Computed values

compound & symmetry & system & theory & result \\
\hline
intermetallic Mg$_{2}$Cd$_{2}$CoCu$_{3}$ & P4mm, No. 99 & 1:1 superlattice & PBEsol & density of states within about 0.4 eV of the Fermi level 0.498 states/eV per atom; spin polarisation near the Fermi level -29.51 %; largest spin moment on one atom 1.017 μB; magnetocrystalline anisotropy (positive for an easy axis) 0.013 meV/atom; magnetocrystalline anisotropy per volume (positive for an easy axis) 0.140 MJ/m³; orbital moment of the most magnetic element 0.114 μB \\
intermetallic Ba$_{2}$Sr$_{2}$Hg$_{3}$Ga & Pmm2, No. 25 & 1:1 superlattice & HSE06 & density of states within about 0.4 eV of the Fermi level 0.718 states/eV per atom \\
Nb$_{6}$AlSb (niobium aluminum antimonide) & F4$_{1}$32, No. 210 & 2:2 superlattice & OFR2 & density of states within about 0.4 eV of the Fermi level 1.147 states/eV per atom \\
Mn2CoIrPt4 & P4/mmm & 1 + 1 superlattice & HSE06 & density of states within about 0.4 eV of the Fermi level 0.474 states/eV per atom; spin polarisation near the Fermi level 0.15 %; largest spin moment on one atom 4.206 μB \\
intermetallic RhAuCd$_{2}$In$_{2}$ & P4mm, No. 99 & 1:1 superlattice & r²SCAN & density of states within about 0.4 eV of the Fermi level 0.467 states/eV per atom \\
HfZrSe$_{2}$Te$_{2}$ & P3m1, No. 156 & 1:1 superlattice & rev-vdW-DF2 & density of states within about 0.4 eV of the Fermi level 0.264 states/eV per atom \\
MgCo$_{2}$Zn$_{3}$Si$_{2}$ (magnesium cobalt zinc silicide) & P3m1, No. 156 & - & r²SCAN & density of states within about 0.4 eV of the Fermi level 0.293 states/eV per atom \\
intermetallic CoNiFeCu & Pmn2$_{1}$, No. 31 & 2:2 superlattice & PBEsol & density of states within about 0.4 eV of the Fermi level 0.941 states/eV per atom; spin polarisation near the Fermi level -53.74 %; largest spin moment on one atom 2.498 μB \\
CrFeSi$_{2}$ (chromium iron silicide) & Fm-3m, No. 225 & - & rSCAN & density of states within about 0.4 eV of the Fermi level 0.789 states/eV per atom; spin polarisation near the Fermi level -79.34 %; largest spin moment on one atom 1.319 μB \\
intermetallic Cu$_{5}$Al & P-62m, No. 189 & - & mBEEF & density of states within about 0.4 eV of the Fermi level 0.275 states/eV per atom \\
CaPt$_{2}$BiSb (calcium platinum bismuth antimonide) & P2$_{1}$/m, No. 11 & - & PBEsol & density of states within about 0.4 eV of the Fermi level 0.455 states/eV per atom \\
intermetallic Sc$_{4}$Cu$_{2}$ZnAl & R-3m, No. 166 & - & PBEsol & density of states within about 0.4 eV of the Fermi level 0.883 states/eV per atom \\